[PET-OMAD-S (machine-learned potential)] Ta₃CN₂ (C2/m), under uniaxial strain of +0.5% in the [100] direction: ΔE vs. the undeformed cell = 0.333 meV per atom, applied uniaxial stress (σ > 0 for tension) = 1.989 GPa
[r2SCAN] ZrSi3O8 (P3), +1.6% uniaxial strain along [0001]: ΔE vs. the undeformed cell = 1.966 meV per atom, applied uniaxial stress (σ > 0 for tension) = 2.353 GPa